First-principles data

Al5 La1 Ni2 in Immm, (010) slab, slab thickness = 14.0 Å by HSE06 hybrid DFT (remark: doubtful: it includes the strain energy of another functional's geometry) => surface formation energy 1.7 J m⁻²
Fr2NiHF3 in Fmm2 by PET-MAD-S 1.6 (machine-learned potential) => frequency of the highest optical mode at Γ in the computed cell 1930 1/cm, mixing energy relative to Fr2NiH4 and Fr2NiF4 in the I4/mmm structure -20.36 meV/atom
Mn2 Na3 O6 Sb1 in C2/m, V_Mn (q = 0) center, 48-atom supercell, elemental reference states by HSE06 hybrid DFT => E_f 3.4 eV
Mg1 Sc3 Zn1, film, in (010) orientation,, ~10 Å slab cut parallel to the {001} planes of the tetragonal parent structure by r2SCAN meta-GGA => density of states within about 0.2 eV of the Fermi energy 1.125 states/eV per atom
Cl4 Ga1 O1 Ta1 in C2, two-dimensional structure, thickness of 3 layers by HSE06 hybrid DFT => VBM depth below vacuum 7.5 eV
C3 Ge1 Si8 in Pmm2, V_C (q = 0) center (next to 2 C), periodic cell with 48 atoms by DFT (PBEsol) => density of states within about 0.4 eV of the Fermi energy 0.279 states/eV per atom
Cs2 Se4 Sr1 Zn2 in C2/m, (010) slab, slab thickness = 6.3 Å by DFT (PBEsol) => VBM depth below vacuum 3.5 eV
Cu3 Pt1 Zn1 in C2/m, (100) slab, slab thickness = 8.2 Å by PET-MAD-S 1.6 (machine-learned potential) => surface formation energy 1.6 J m⁻²
CrWN2 in Cm, P substituting for N (site 2 of 2), 1 in 16 by PBEsol+DMFT => maximum dynamically screened moment of a d shell in the paramagnetic state 2.276 Bohr magnetons, largest unscreened (instantaneous) d-shell local moment 2.748 Bohr magnetons
Ag1 Ba1 Sb1, film, in (100) orientation,, thickness ≈ 7 Å, indices referred to the ordered cell, Li substituted for the outermost Ag by HSE06 hybrid DFT => computed electronic band gap 0.0 eV
Ni6 Ta1 Zn1 in P-6m2, Al_Zn center, 1 out of 6 by PET-OMat-S (machine-learned potential) => substitution energy E_sub -1.3 eV
Al2 Ni1 Pd3 Zr2 in P3m1, (11-20) slab, slab thickness = 4.2 Å by r2SCAN meta-GGA => WF 4.3 eV